HSE06 hybrid DFT run on LaBi3 in I4/mmm, (100) surface, 4.7 Å film (remark: doubtful: it includes the strain energy of another functional's geometry) finished: surface energy per unit area = 0.54 J/m^2
DFT (PBEsol) run on tetragonal Mg2AuSn(110) in P4/mmm, thickness t = 6.9 Å (remark: doubtful) finished: mean density of states in a window of roughly ±0.2 eV centred on E_F = 0.500 states/eV per atom